Computed values

Compound  System  Theory  Remark  Result
α-cristobalite SiO$_{2}$(101) slab bearing 4.9 single silanols (≡Si-OH) per square nanometer of surface  band of the O-H stretch of hydrogen-bonded OH bonded to Si (one mode per cell) at the reacting site before the step O-MoCl4* + N2H4 → O-MoCl3(NHNH2)* + HCl (earlier: MoCl5 binds at O-H and loses Cl as HCl), 1.6 nm² surface cell  GGA-PBEsol  not checked against measurements  infrared intensity per cell for polarization perpendicular to the surface 81 km/mol
Si(001)-(2×1):H surface (termination intact outside the sites involved)  band of the symmetric B-H stretch of BH2 bonded to two Si (one mode per cell) at the reacting site after the step BH3(g) → BH2* + H* (at neighbouring atoms of two dimers in one row (bare Si and bare Si)), 2.4 nm² surface cell  r2SCAN+rVV10  not checked against measurements; the product may have lower forms  infrared intensity per cell for polarization perpendicular to the surface 5.3 km/mol
clean (0001) surface of the β polymorph of Si$_{3}$N$_{4}$  band of the umbrella of CH3 bonded to N (mixed with the antisymmetric deformation of CH3 bonded to N; one mode per cell) at the reacting site after the step SiMe3(NMe2) → SiMe3* + NMe2*, 1.5 nm² surface cell  GGA-PBEsol  not checked against measurements; the product may have lower forms; rough, from few k-points  in-plane infrared intensity I$_{x}$ + I$_{y}$ per cell 1.1 km/mol